DFT results

tetragonal Fe2NiAlC (space group P4/mmm, tetragonal) was studied in PET-OMat-S (machine-learned potential), where its bulk modulus B_0 equals 199 GPa.